{"formula": "Si4O5N2 glass", "case": "reaction Si-N + HCl → Si-Cl + H-N of one molecule with one Si-N bond, activated complex, typical bond of 1.73 Å, Si bonded to 2 O and 2 N, leaving N to 3 Si at 123° and 125° to it", "xc": "r2SCAN+rVV10", "remark": "a learned potential made the glass; the attacked bond doesn't fully break; a higher saddle may lie on the way", "distance from the attacked Si to the leaving N [Å]": 1.90, "distance from the attacked Si to the molecule's Cl [Å]": 2.62, "distance from the molecule's Cl to the transferred H [Å]": 1.61, "distance from the leaving N to the transferred H [Å]": 1.19}